{"compound": "DyCuPb", "space_group": "F-43m", "method": "MS-B86bl", "volume [Å³/atom]": 23.6}